DFT results

At the r2SCAN+rVV10 level, chalcopyrite Ga0.5Al0.5P shows a ρ of 3.25 g cm⁻³, an E_hull (compound itself excluded from the hull) of 4 meV atom⁻¹ and a cohesive energy of 4.09 eV/atom.
At the r2SCAN+rVV10 level, TlAl3(BO3)4 (space group C2/c) shows a ρ of 4.86 g cm⁻³, an E_hull (compound itself excluded from the hull) of -8 meV atom⁻¹ and a cohesive energy of 6.37 eV/atom.
According to r2SCANh, Y7Sc4AlN12 (yttrium scandium aluminum nitride) (space group Cm) has a ρ of 5.23 g cm⁻³ and an E_hull (compound itself excluded from the hull) of 140 meV atom⁻¹.
At the r2SCAN+U level, Sr4HfV3O12 (space group Pnnm) shows a ρ of 6.00 g cm⁻³ and an E_hull (compound itself excluded from the hull) of 24 meV atom⁻¹.